HSE06-D3//r2SCAN+rVV10 predicts that HfCl₄(ads) on dehydrated amorphous SiO₂, 1.4 free OH per 100 Å², strained Si exposed (coverage 0.69 per nm², reacted: split into HfCl3 (on O) and Cl (on Si), 1 Hf-Cl bond opened) (remark: the same calculation in r2SCAN+rVV10 missed its lab check; one small patch, and a learned potential made the glass; the surface is metastable, as it has a lower form; other products may be lower) has a reactive adsorption energy from the gas (negative if exothermic) of -3.22 eV.

ωB97M-V//r2SCAN+rVV10 gives HCOOH adsorption on Si(100)-2×1 with a single H on each atom of every dimer (coverage 0.85 per nm², reacted: CH3O2 (with H from the surface, on Si)) (remark: not checked against measurements; other products may be lower) a reactive adsorption energy from the gas (negative if exothermic) of -1.18 eV.

ωB97M-V//r2SCAN+rVV10 gives SiMe2(NMe2)2 adsorbed on hydroxylated anatase TiO2(001), with 4.7 terminal OH per nm² (coverage 0.78 per nm², reacted: SiC6H19N2 (with H from the surface, unbound)) (remark: not checked against measurements; the real surface's reconstruction is left out; other products may be lower) a reactive adsorption energy from the gas (negative if exothermic) of -1.37 eV.

vdW-DF2 predicts that SiMe2Cl2 adsorbed on bare cubic TaN(100), distorted (coverage 0.65 per nm², reacted: split into SiC2H6Cl (on Ta) and Cl (on Ta), 1 Si-Cl bond opened) (remark: the same calculation in r2SCAN+rVV10 missed its lab check; the thin slab distorts; the surface is metastable, as it has a lower form; other products may be lower) has a reactive adsorption energy from the gas (negative if exothermic) of -2.43 eV.

RPBE-D3//r2SCAN+rVV10 predicts that AlMe2Cl adsorbed on bare tetragonal SrTiO3(001), TiO2-ended (coverage 0.83 per nm², reacted: split into AlCH3 (on O and Sr), CH3 (on Ti) and Cl (on Ti), 1 Al-C and 1 Al-Cl bonds opened) (remark: not checked against measurements; the real surface's reconstruction is left out; counts from the monomer, though the vapour can be largely dimers; other products may be lower) has a reactive adsorption energy from the gas (negative if exothermic) of -3.09 eV.

ωB97M-V//r2SCAN+rVV10 predicts that BCl₃ on an unpassivated rutile SnO₂(110) surface (coverage 0.78 per nm², reacted: split into BCl2 (on O and Sn) and Cl (on Sn), 1 B-Cl bond opened) (remark: not checked against measurements; depends on the slab's thickness; other products may be lower) has a reactive adsorption energy from the gas (negative if exothermic) of -3.35 eV.

vdW-DF2 predicts that Ta(NMe2)5 adsorbed on Mo(110), with half a layer of O in threefold hollows (2×1) (coverage 0.89 per nm², reacted: split into TaC8H24N4 (on Mo and O) and C2H6N (on Mo), 1 Ta-N bond opened) (remark: not checked against measurements; other products may be lower) has a reactive adsorption energy from the gas (negative if exothermic) of -0.96 eV.

ωB97M-V//r2SCAN+rVV10 predicts that SiF₄ over fluorinated m-HfO₂(001) (7.6 F_br per nm²) (coverage 0.95 per nm², reacted: split into SiF3 (on Hf and O) and F (on Hf), 1 Si-F bond opened) (remark: not checked against measurements; one of several forms of this termination; the surface is metastable, as it has a lower form; other products may be lower) has a reactive adsorption energy from the gas (negative if exothermic) of -1.62 eV.

rev-vdW-DF2//r2SCAN+rVV10 predicts that hexafluorobutadiene adsorbed on Si0.5Ge0.5(100)-(2×1), with one H on each dimer atom (coverage 0.82 per nm², reacted: 1 of its C on 1 Ge, 1 of its C on 1 Si, inserted into a surface bond, and in the surface 1 Ge-Si bond opened) (remark: not checked against measurements; one random arrangement of the alloy; other products may be lower) has a reactive adsorption energy from the gas (negative if exothermic) of -0.86 eV.

vdW-DF2 predicts that trisilylamine adsorbed on bare Ru(0001) (coverage 0.99 per nm², reacted: split into Si3NH6 (on Ru) and 3 × H (on Ru), 3 Si-H bonds opened) (remark: the same calculation in r2SCAN+rVV10 missed its lab check) has a reactive adsorption energy from the gas (negative if exothermic) of -3.55 eV.

vdW-DF2 gives HfI4 adsorbed on TiN(111), with a full layer of O in the places of the next N (coverage 1.08 per nm², reacted: split into HfI3 (on O and Ti) and I (on Ti), 1 Hf-I bond opened) (remark: not checked against measurements; an idealized termination; other products may be lower) a reactive adsorption energy from the gas (negative if exothermic) of -1.79 eV.

RPBE-D3//r2SCAN+rVV10 predicts that InMe3 adsorbed on fluorinated bixbyite In2O3(111), with 3.4 bridging F per nm² (coverage 0.56 per nm², reacted: split into InC2H6 (on F and O) and CH3 (on O), 1 In-C bond opened) (remark: not checked against measurements; electrons probably enter the slab's conduction band, so it's sensitive to the cell and method; other products may be lower) has a reactive adsorption energy from the gas (negative if exothermic) of -1.73 eV.

rev-vdW-DF2//r2SCAN+rVV10 predicts that HF precursor or reactant on a fluorinated hexagonal wurtzite ZnO(10-10) surface with 11.9 fluorine atoms per nm² (coverage 0.75 per nm², reacted: split into F (on Zn) and H (on O), 1 F-H bond opened) (remark: not checked against measurements; the surface is metastable, as it has a lower form; other products may be lower) has a reactive adsorption energy from the gas (negative if exothermic) of -0.89 eV.

r2SCAN+rVV10 predicts that SiMe3(OMe) adsorbed on W(110), with half a layer of O in threefold hollows (2×1) (coverage 0.88 per nm², reacted: split into SiC3H9 (on O) and CH3O (on W), 1 Si-O bond opened) (remark: not checked against measurements; other products may be lower) has a reactive adsorption energy from the gas (negative if exothermic) of -1.56 eV.

rev-vdW-DF2//r2SCAN+rVV10 gives RuCpEt(CO)2 adsorbed on amorphous Si3N4 with 4.3 NH2 and 4.3 NH per nm² (coverage 0.86 per nm², reacted: 1 of its C on 1 N, 1 of its O on 1 Si, inserted into a surface bond, and in the surface 1 Si-N bond opened) (remark: not checked against measurements; one small patch, and a learned potential made the glass; the surface is metastable, as it has a lower form; other products may be lower) a reactive adsorption energy from the gas (negative if exothermic) of -0.83 eV.

rev-vdW-DF2 predicts that MoF₆ on clean C54-TiSi₂(001) (coverage 0.64 per nm², reacted: split into MoF4 (on Si and Ti) and 2 × F (on Ti), 2 Mo-F bonds opened) (remark: not checked against measurements; the thin slab distorts; the surface is metastable, as it has a lower form; other products may be lower) has a reactive adsorption energy from the gas (negative if exothermic) of -6.77 eV.

ωB97M-V//r2SCAN+rVV10 predicts that SiH₂ precursor or reactant on a fluorinated α-Al₂O₃(0001) surface with 15.3 bridging fluorine atoms per nm² (coverage 0.73 per nm², reacted: SiH2F (with F from the surface, on Al)) (remark: not checked against measurements; other products may be lower) has a reactive adsorption energy from the gas (negative if exothermic) of -0.33 eV.

vdW-DF2 predicts that GeH4 adsorbed on bare NiSi(010), in the setting Pnma, whose b is the shortest axis (coverage 0.89 per nm², reacted: split into GeH3 (on Ni and Si) and H (on Si), 1 Ge-H bond opened) (remark: not checked against measurements; the product may have another structure in this method; the thin slab distorts; the surface is metastable, as it has a lower form; other products may be lower) has a reactive adsorption energy from the gas (negative if exothermic) of -0.66 eV.

HSE06-D3//r2SCAN+rVV10 predicts that HCOOH on bare C-type (bixbyite) Y₂O₃(111) (coverage 0.52 per nm², reacted: split into CHO2 (on Y) and H (on O), 1 O-H bond opened) (remark: other products may be lower) has a reactive adsorption energy from the gas (negative if exothermic) of -3.43 eV.

vdW-DF2 predicts that SiH2I2 adsorbed on bare Rh(111) (coverage 1.01 per nm², reacted: split into SiH (on Rh), H (on Rh) and 2 × I (on Rh), 1 Si-H and 2 I-Si bonds opened) (remark: the same calculation in r2SCAN+rVV10 missed its lab check) has a reactive adsorption energy from the gas (negative if exothermic) of -3.68 eV.

HSE06-D3//r2SCAN+rVV10 gives AlCl₃ on the fluorinated rutile GeO₂(110) surface carrying 5.6 terminal and 5.6 bridging F atoms per nm² (coverage 0.93 per nm², reacted: split into AlFCl2 (with F from the surface, on F) and Cl (on Ge), 1 Al-Cl bond opened) (remark: not checked against measurements; depends on the slab's thickness; counts from the monomer, though the vapour can be largely dimers; other products may be lower) a reactive adsorption energy from the gas (negative if exothermic) of -1.10 eV.

RPBE-D3//r2SCAN+rVV10 predicts that hexafluoroacetylacetone (enol) adsorbed on AlN(0001), with NH2 on three in four of the top Al atoms and NH3 on the rest (coverage 1.00 per nm², reacted: split into C5HO2F6 (unbound) and H (on N), 1 O-H bond opened) (remark: not checked against measurements; the slab has an unscreened polarization field; other products may be lower) has a reactive adsorption energy from the gas (negative if exothermic) of -1.32 eV.

r2SCAN+rVV10 gives adsorbed Mn₂(CO)₁₀ on bare Cu(111) (coverage 0.67 per nm², reacted: split into 2 × MnC5O5 (on Cu), 1 Mn-Mn bond opened) (remark: this method missed its lab check; other products may be lower) a reactive adsorption energy from the gas (negative if exothermic) of -2.29 eV.

r2SCAN+rVV10 predicts that Si2Cl6 adsorbed on bare β-Ga2O3(010) (coverage 0.73 per nm², reacted: split into Si2Cl4 (on O) and 2 × Cl (on Ga), 2 Si-Cl bonds opened) (remark: not checked against measurements; the surface is metastable, as it has a lower form; other products may be lower) has a reactive adsorption energy from the gas (negative if exothermic) of -5.37 eV.

rev-vdW-DF2 predicts that SF₄ on the bare RuAl(110) surface (coverage 1.00 per nm², reacted: split into SF (on Ru), F (on Al) and 2 × F (on Al and Ru), 3 S-F bonds opened) (remark: the same calculation in r2SCAN+rVV10 missed its lab check; other products may be lower) has a reactive adsorption energy from the gas (negative if exothermic) of -6.46 eV.